compound & functional & remark & d(Si_ads–Rh_surf), shortest [angstrom] & d(H_ads–Rh_surf), shortest [angstrom] & r_max(Si–H), adsorbate-internal bonds [angstrom] & Si–Si bond length in the adsorbate [angstrom] \\
\hline
adsorbed SiH₃SiH₂ on Rh(211) & rev-vdW-DF2 & some starts fell apart, so it may be short-lived & 2.31 & 1.65 & 1.89 & 2.34 \\